Q: What does AMSET without the carriers' screening of phonons (r²SCAN's bands fitted to HSE06's, with spin-orbit coupling) give for chalcopyrite ZnSiAs2 (space group I-42d)?
A: The hole mobility at p = 10¹⁹ cm⁻³ and 900 K (AMSET) is 51 cm²/(V s).

Task: estimate the AMSET without the carriers' screening of phonons (r²SCAN's bands fitted to HSE06's, with spin-orbit coupling) result for C (space group Immm).
Answer: hole mobility at p = 10¹⁹ cm⁻³ and 900 K (AMSET) 10 cm²/(V s)